DFT results

formula  space group  system  method  remark  result
MnCoPtAl  F-43m  -  DFT-r2SCAN  -  lowest optical phonon at the zone centre (negative if imaginary) 184.0 cm⁻¹
TlBiSTe  R3m  fixed KBiSTe cell  PET-OMAD-S (machine-learned potential)  -  lowest optical phonon at the zone centre (negative if imaginary) 38.43 cm⁻¹
TiPdGe  P-62m  +3.6% equibiaxial strain in (0001)  rev-vdW-DF2  -  lowest optical phonon at the zone centre (negative if imaginary) 56.00 cm⁻¹
YCuTe2O8  P-1  -  MACE-MPA-0 (machine-learned potential)  doubtful: it relaxed to a cell whose proportions differ from the given one's by over 8%  lowest optical phonon at the zone centre (negative if imaginary) -54.44 cm⁻¹
NaMg4SbBi2  P4/mmm  -  SevenNet-l3i5 (machine-learned potential)  -  lowest optical phonon at the zone centre (negative if imaginary) -63.12 cm⁻¹
Cu6SnWSe4S4  Imm2  biaxially strained by +2.4% in the (010) plane, cell otherwise fixed  DFT-HSE06  -  lowest optical phonon at the zone centre (negative if imaginary) 51.93 cm⁻¹
Ba2AuAs  Fm-3m  -  DFT-PBEsol  -  lowest optical phonon at the zone centre (negative if imaginary) 55.70 cm⁻¹
Al2PbBr6  R3  fixed Ga2PbBr6 cell  HSE06+D3  -  lowest optical phonon at the zone centre (negative if imaginary) 26.40 cm⁻¹
ZrCoNi4  F-43m  pressurized to 2.5 GPa  EAM (force field)  -  lowest optical phonon at the zone centre (negative if imaginary) 76.14 cm⁻¹
Al2BiSe  R-3m  -  DFT-HSE06  -  lowest optical phonon at the zone centre (negative if imaginary) 59.60 cm⁻¹
Cd3S2Se  R3m  -  DFT-r2SCAN  -  lowest optical phonon at the zone centre (negative if imaginary) 22.84 cm⁻¹; mean lattice thermal conductivity at 300 K 6.841 W/(m K); lattice thermal conductivity across the c axis at 300 K 7.390 W/(m K); lattice thermal conductivity along the c axis at 300 K 5.744 W/(m K); mean lattice thermal conductivity at 300 K with a single isotope of each element 7.032 W/(m K)
BeCd3Se4  I-42m  fixed BeZn3Se4 cell  PET-MAD-S 1.6 (machine-learned potential)  -  lowest optical phonon at the zone centre (negative if imaginary) -26.51 cm⁻¹
Ca2PdAu  Fm-3m  -  DFT-HSE06  -  lowest optical phonon at the zone centre (negative if imaginary) 48.84 cm⁻¹
HfTiSi2S8  I-4m2  -0.75% [100] uniaxial strain  DFT-PBEsol  -  lowest optical phonon at the zone centre (negative if imaginary) -58.59 cm⁻¹
KNaSr2Br6  R3  -  MACE-MPA-0+D3(BJ) (machine-learned potential)  -  lowest optical phonon at the zone centre (negative if imaginary) 42.66 cm⁻¹
VRuIrGa  F-43m  pressurized to 4.5 GPa  DFT-HSE06  -  lowest optical phonon at the zone centre (negative if imaginary) 206.1 cm⁻¹